DFT results

When CdZnAsP (space group P212121) is calculated with r²SCAN, the E_f is -0.16 eV atom⁻¹. We ran r²SCAN on LaNiP2 (space group Pnma) and found that its E_f is -1.10 eV atom⁻¹. We ran r2SCAN+rVV10 on HgCd2SeS2 (space group P3m1) and found that its E_f is -0.58 eV atom⁻¹. We ran r²SCAN on CuAl4As3Te2 (space group I-4m2) and found that its E_f is -0.53 eV atom⁻¹. When RhIrAl6 intermetallic (space group P-6m2) is calculated with r²SCAN, the E_f is -0.72 eV atom⁻¹. When Sr2Pr3As4Br (space group R-3m) is calculated with r2SCAN+rVV10, the E_f is -1.79 eV atom⁻¹. When PbYBi3Si3O13 (space group P63) is calculated with r²SCAN, the E_f is -2.40 eV atom⁻¹. When beryllium arsenide (Be3As2) (space group P-4m2) is calculated with r²SCAN, the E_f is -0.16 eV atom⁻¹. We ran r²SCAN on Ti2Nb2C3N (space group R-3m) and found that its E_f is -1.06 eV atom⁻¹. When barium strontium manganese oxide (BaSr3Mn4O12) (space group R-3m) is calculated with r²SCAN, the E_f is -2.56 eV atom⁻¹. We ran r2SCAN+rVV10 on PdPt3Si4S4 (space group R3) and found that its E_f is -0.73 eV atom⁻¹. When In3SnO6 (space group C2) (no spin) is calculated with r2SCAN+rVV10, the E_f is -1.79 eV atom⁻¹. When strontium aluminum silicide (SrAlSi) (space group P-6m2) is calculated with r²SCAN, the E_f is -0.47 eV atom⁻¹. We ran r2SCAN+rVV10 on Ba2ZrTe2Se2 (space group I4/mmm) and found that its E_f is -1.90 eV atom⁻¹. We ran r²SCAN on orthorhombic NiGe and found that its E_f is -0.26 eV atom⁻¹. We ran r²SCAN on HgIn intermetallic (space group I41md) and found that its E_f is 0.01 eV atom⁻¹. When rhenium carbide (Re2C) (space group P63/mmc) is calculated with r²SCAN, the E_f is -0.09 eV atom⁻¹. We ran r2SCAN+rVV10 on SiTe (space group Fm-3m) and found that its E_f is 0.25 eV atom⁻¹. When chromium tungsten oxide (CrWO4) (space group P-421m) is calculated with HSE06, the E_f is -2.15 eV atom⁻¹. When niobium cadmium silicide (Nb6CdSi) (space group F4132) is calculated with r²SCAN, the E_f is -0.15 eV atom⁻¹. When strontium nickel oxide (Sr6Ni5O15) (space group R-3) is calculated with r2SCAN+U, the E_f is -2.01 eV atom⁻¹. We ran r2SCAN+rVV10 on CsRbKSb (space group F-43m) and found that its E_f is -0.58 eV atom⁻¹. We ran r2SCAN+rVV10 on mercury tungsten selenide (Hg3W8Se16) (space group P-3m1) and found that its E_f is -0.51 eV atom⁻¹. We ran r²SCAN on LaMgPt intermetallic (space group P-62m) and found that its E_f is -0.96 eV atom⁻¹.